First-principles data

formula  space group  theory  enthalpy of formation [eV per atom]
Al4Fe4Ba4Li8As11P  Cmm2, No. 35  DFT-r2SCAN  -0.85
AlCo2Pr2  Immm, No. 71  DFT-r2SCAN  -0.12
Mo2WN6  R-3m, No. 166  DFT-r2SCAN  -0.28
MoRuZnYBa4O12  Pmmn, No. 59  r2SCAN+U+rVV10  -2.71
RhBa2O5  Pnma, No. 62  DFT-r2SCAN  -1.94
CuFeGa4O8  P-1  r2SCAN+U  -1.85
orthorhombic Ca3AsN  -  DFT-r2SCAN  -1.30
RuNpMgO6  P321, No. 150  DFT-r2SCAN  -2.38
La2FeS4  P21/m  HSE06+D3  -2.08
Be3Ni  Fm-3m, No. 225  DFT-r2SCAN  -0.26
YCu3Ru4O12  Im-3  r2SCAN+U  -1.43
zinc thioaluminate  R3, No. 146  DFT-r2SCAN  -1.00